Simulation summary

According to RPA@r²SCAN, SO2 in Aea2 has an E_form of -1.12 eV per atom.
At the GGA-PBEsol level, InAlPAs in P2221 shows an E_form of -0.33 eV per atom.
According to WC, cubic Cu2 Ge1 in Fm-3m has an E_form of 0.24 eV per atom.
At the DFT-LDA level, trigonal Co2 Ga1 Ge2 in P-3m1 shows an E_form of -0.23 eV per atom.
At the HSE06+D3(BJ) level, monoclinic Bi1 Cl4 Sc3 Se4 in Cm shows an E_form of -1.77 eV per atom.
At the SG4 level, trigonal Cd1 Se3 Te3 Zn5 in P3m1 shows an E_form of -0.44 eV per atom.
At the GGA-PBEsol level, tetragonal Ca1 Li2 Sb2 Zn1 in P-4m2 shows an E_form of -0.51 eV per atom.
At the MS1 level, orthorhombic Al1 Lu1 O8 Ta2 in Imm2 shows an E_form of -3.07 eV per atom.